Simulation summary

formula	system	functional	remark	transition level ε(+/-) measured down from the CBM [eV]
substitutional fluorine impurity (F_O) in amorphous InGaZnO4	mean across sites	r2SCAN meta-GGA	a learned potential made the glass; not checked against measurements; some sites trap no further electrons; some of its traps are shallow in r2SCAN, and may ionise in a larger cell	-0.96